silicon, defect pair of a substitutional zinc atom and carbon in an interstitial position (Zn_Si–C_i), net magnetization 0 μB (q = 0), 1 μB (q = -1), metastable geometry for q = -1
functional: HISS
remark: it has rearranged away from the named sites; the same atoms are lower as another defect; one charge would lose its carrier to a band; such barriers missed their lab check, and real ones can be far lower
ΔEb for electron capture, q = 0 (classical, from potential energy curves along the configuration coordinate): 0.05 eV

4H-silicon carbide (space group P6_3mc), defect pair of a silicon vacancy and hydrogen in an interstitial position (V_Si–H_i), quasi-cubic Si site, spin moment 1 μB in charge state -2 and 0 μB in charge state -3
functional: r²SCAN
remark: the carrier changes its orbital on the way; such barriers missed their lab check, and real ones can be far lower
ΔEb for electron capture, q = -2 (classical, from potential energy curves along the configuration coordinate): 0.00 eV
Marcus barrier for electron capture in charge state -2: 0.00 eV

sapphire (alumina), carbon at the oxygen position (CO), total magnetic moment 1 μB for q = +1 and 2 μB for q = 0
functional: HSE
remark: one charge is never the lowest (negative U); a lower electronic state was found; the carrier changes its orbital on the way; one vibration describes it poorly; from an extrapolated curve; such barriers missed their lab check, and real ones can be far lower
ΔEb for electron capture, q = +1 (classical, from potential energy curves along the configuration coordinate): 0.00 eV

germanium, defect pair of the vacancy and oxygen in an interstitial position (V_Ge–O_i), total magnetic moment 0 μB for q = 0 and 1 μB for q = -1
functional: r²SCAN
remark: depends on the cell's size; from an extrapolated curve; such barriers missed their lab check, and real ones can be far lower
ΔEb for electron capture, q = 0 (classical, from potential energy curves along the configuration coordinate): 0.16 eV
classical barrier for hole capture at charge state -1 (configuration-coordinate diagram): 0.04 eV

rutile TiO2 (space group P42/mnm), Fe on Ti's site, net spin 3 μB at charge +1 and 4 μB at charge 0
functional: r²SCAN
remark: one charge is never the lowest (negative U); the spin is unsure; depends on the cell's size; the host also self-traps holes; such barriers missed their lab check, and real ones can be far lower
classical barrier for hole capture at charge state 0 (configuration-coordinate diagram): 0.07 eV

monoclinic hafnium oxide, defect pair of barium at the hafnium position and hydrogen in an interstitial position (Ba_Hf–H_i), total magnetic moment 0 μB for q = +1 and 1 μB for q = 0
functional: HSE
remark: one charge is never the lowest (negative U); the host also self-traps holes; from an extrapolated curve; such barriers missed their lab check, and real ones can be far lower
classical barrier for hole capture at charge state 0 (configuration-coordinate diagram): 0.18 eV
activation barrier for capture of a hole at charge 0, Marcus model: 0.25 eV

monoclinic gallium oxide, niobium at the gallium position (NbGa), Ga site with O coordination number 6 and average bond distance 2.00 Å, supercell moment 0 μB for charge +2, 1 μB for charge +1
functional: HISS
remark: such barriers missed their lab check, and real ones can be far lower
ΔEb for electron capture, q = +2 (classical, from potential energy curves along the configuration coordinate): 0.10 eV
Marcus barrier for electron capture in charge state +2: 0.11 eV

rhombohedral lanthanum aluminate (space group R-3c), strontium at the lanthanum position (SrLa), total magnetic moment 1 μB for q = 0 and 0 μB for q = -1
functional: DD-r2SCAN
remark: from an extrapolated curve; such barriers missed their lab check, and real ones can be far lower
classical barrier for hole capture at charge state -1 (configuration-coordinate diagram): 0.02 eV
activation barrier for capture of a hole at charge -1, Marcus model: 0.04 eV

HfZrO4 (space group Pc), Ag on Hf's site, net spin 2 μB at charge +1 and 1 μB at charge 0, in a metastable form at charge 0
functional: HSE
remark: the same atoms are lower as another defect; the host also self-traps holes; from an extrapolated curve; such barriers missed their lab check, and real ones can be far lower
classical barrier for hole capture at charge state 0 (configuration-coordinate diagram): 0.05 eV
activation barrier for capture of a hole at charge 0, Marcus model: 0.06 eV

rutile tin dioxide (space group P4_2/mnm), phosphorus at the oxygen position (PO), total magnetic moment 1 μB for q = +4 and 0 μB for q = +3
functional: DD-r2SCAN
remark: it has rearranged away from the named sites; one charge is never the lowest (negative U); the same atoms are lower as another defect; an unsure charge correction; from an extrapolated curve; such barriers missed their lab check, and real ones can be far lower
ΔEb for electron capture, q = +4 (classical, from potential energy curves along the configuration coordinate): 0.04 eV
Marcus barrier for electron capture in charge state +4: 0.01 eV
activation barrier for capture of a hole at charge +3, Marcus model: 2.43 eV

gallium nitride, defect pair of tin at the gallium position and hydrogen in an interstitial position (Sn_Ga–H_i), net magnetization 0 μB (q = +2), 1 μB (q = +1), metastable geometry for q = +2
functional: DD-r2SCAN
remark: one charge is never the lowest (negative U); the pair isn't bound at some charges; one vibration describes it poorly; from an extrapolated curve; such barriers missed their lab check, and real ones can be far lower
ΔEb for electron capture, q = +2 (classical, from potential energy curves along the configuration coordinate): 0.12 eV
Marcus barrier for electron capture in charge state +2: 0.03 eV
activation barrier for capture of a hole at charge +1, Marcus model: 0.16 eV

bixbyite In2O3 (space group Ia-3), Te on O's site, net spin 0 μB at charge +4 and 1 μB at charge +3
functional: DD-r2SCAN
remark: it has rearranged away from the named sites; one charge is never the lowest (negative U); from an extrapolated curve; such barriers missed their lab check, and real ones can be far lower
ΔEb for electron capture, q = +4 (classical, from potential energy curves along the configuration coordinate): 0.00 eV
Marcus barrier for electron capture in charge state +4: 0.01 eV

tetragonal strontium titanate, silver at the titanium position (AgTi), total magnetic moment 1 μB for q = 0 and 2 μB for q = -1
functional: r²SCAN
remark: one charge is never the lowest (negative U); depends on the cell's size; may include a distortion of the host itself; such barriers missed their lab check, and real ones can be far lower
ΔEb for electron capture, q = 0 (classical, from potential energy curves along the configuration coordinate): 0.13 eV
Marcus barrier for electron capture in charge state 0: 0.20 eV
classical barrier for hole capture at charge state -1 (configuration-coordinate diagram): 0.02 eV
activation barrier for capture of a hole at charge -1, Marcus model: 0.02 eV

InGaZnO4 (space group P2/m), Al on Ga's site next to a vacancy of Ga, with its cations ordered, net spin 0 μB at charge -1 and 1 μB at charge -2, in a metastable form at charge -1
functional: r²SCAN
remark: one charge is never the lowest (negative U); a lower electronic state was found; less sure for a partly filled level; such barriers missed their lab check, and real ones can be far lower
classical barrier for hole capture at charge state -2 (configuration-coordinate diagram): 0.00 eV
activation barrier for capture of a hole at charge -2, Marcus model: 0.00 eV

monoclinic zirconia (space group P2_1/c), nitrogen at the oxygen position (NO), on O bonded to 3 Zr at 2.09 Å on average, magnetization 0 μB per cell at charge +3 and 1 μB per cell at charge +2, not the lowest-energy form at charge +2
functional: r²SCAN
remark: one charge is never the lowest (negative U); the spin is unsure; a lower electronic state was found; one vibration describes it poorly; from an extrapolated curve; such barriers missed their lab check, and real ones can be far lower
ΔEb for electron capture, q = +3 (classical, from potential energy curves along the configuration coordinate): 0.01 eV

wurtzite AlN (space group P63mc), Be on Al's site next to interstitial H, net spin 1 μB at charge -1 and 0 μB at charge -2
functional: r²SCAN
remark: one charge is never the lowest (negative U); the pair isn't bound at some charges; such barriers missed their lab check, and real ones can be far lower
ΔEb for electron capture, q = -1 (classical, from potential energy curves along the configuration coordinate): 0.14 eV
Marcus barrier for electron capture in charge state -1: 0.27 eV
activation barrier for capture of a hole at charge -2, Marcus model: 0.24 eV